Simulation summary

| Compound | Symmetry | Case | Functional | Remark | Result |
|---|---|---|---|---|---|
| Na2TaNbO6 | R-3 | -3% uniaxial strain along [0001] | PET-MAD-S 1.6 (machine-learned potential) | - | strain energy E_s 6.866 meV atom⁻¹; uniaxial normal stress (compression negative) -6.169 GPa |
| GaAlP2 | R3m, #160 | under biaxial strain of -3% in the (0001) plane | r2SCAN+D3(BJ) | without LO-TO splitting | top zone-centre optical mode 489 1/cm |
| SnNb2CGe2 | I-4m2, #119 | - | AM05 | doubtful | electronic density of states near the Fermi level (within about 0.2 eV) 0.469 states/eV per atom |
| Pb2SeTe | R-3m, #166 | P = 1 GPa | PET-MAD-S 1.6 (machine-learned potential) | without LO-TO splitting | top zone-centre optical mode 123 1/cm |